DFT results

Formula, Case, Theory, Remark, Largest Cl–V–N bond angle [deg]
gaseous VCl3(NHtBu)⁺, "singlet, cation of: (tert-butylamido)trichlorovanadium", ωB97X-D3(BJ), the ion is at best metastable, 109